- Cu4IrY5 in No. 123: r2SCAN spectral reflectance R(λ) at 450 nm 36 %, spectral reflectance R(λ) at 550 nm 38 %, spectral reflectance R(λ) at 633 nm 48 %, spectral reflectance R(λ) at 650 nm 51 %
- Sr2P2Se6 in No. 14: r2SCAN+rVV10 average electron effective mass 1.30 m0
- ZnMn4Ta in No. 216: r2SCAN mean Bader charge on tantalum atoms 0.81 e, mean Bader charge on manganese atoms -0.19 e, mean Bader charge on zinc atoms -0.03 e
- Sc5ZnS8 in No. 216: r2SCAN bulk modulus B 81 GPa
- Na(CH4ON2)Cl·H2O in C2: r2SCAN+rVV10 C44 8.7 GPa, C55 11.6 GPa, C66 6.4 GPa, C15 11.3 GPa, C25 1.3 GPa, C35 3.6 GPa
- MgSiAsP in Cc: r2SCAN modulus of elasticity in shear 34.8 GPa, Young's modulus E 90.0 GPa, Poisson's ratio 0.29, theoretical density 2.98 g/cm3, modulus of hydrostatic compression 71.3 GPa, AU 1.2
- PdNi8S8 in No. 225: r2SCAN atomic volume 15.2 Å³/atom
- LaMg8Ag4 in I4/mmm: r2SCAN Ag–Ag nearest-neighbor distance 2.81 Å, minimum Mg–Ag interatomic distance 2.86 Å, minimum La–Mg interatomic distance 3.42 Å
- Au4MnHf in No. 123: r2SCAN volume-specific absorption cross-section σ_abs/V of a small sphere in H₂O (400–700 nm) 14 μm²/μm³, volume-specific absorption cross-section σ_abs/V of a small sphere in H₂O (700–1350 nm) 6.8 μm²/μm³
- SnIn3Cu in No. 12, 119Sn Mössbauer resonance: r2SCAN chemical isomer shift of tin relative to SnO2 or CaSnO3 2.51 mm/s, Sn quadrupole splitting 0.44 mm/s, zz component of the Sn electric-field-gradient tensor in its principal axis system -5.25 ×10²¹ V/m², (Vxx − Vyy)/Vzz at the Sn site 0.04
- PuPbBr6 in No. 12: r2SCAN+rVV10 formation energy -1.35 eV per atom
- V5Ge2B in No. 140: r2SCAN mean Bader charge on vanadium atoms 0.81 e, mean Bader charge on germanium atoms -1.34 e, mean Bader charge on boron atoms -1.35 e